{"formula": "beta-Ga2O3", "case": "vacancy–F defect pair (Vac_Ga–F_O), charge 0, spin 1, on the Ga site with 4 O at a mean 1.84 Å and the O site with 3 Ga at a mean 1.91 Å, about C1 symmetry, nucleus: Ga with 6 O at 1.92 to 2.10 Å, 1.98 Å from the atom with the most spin, mean of 2 alike", "xc": "DFT-HSE06", "remark": "the isotropic part lacks core polarization", "smallest-magnitude principal value of the ⁶⁹Ga hyperfine tensor [MHz]": -41.2, "middle principal value of A(⁶⁹Ga) by magnitude [MHz]": -41.6, "largest-magnitude principal value of the ⁶⁹Ga hyperfine tensor [MHz]": -42.6}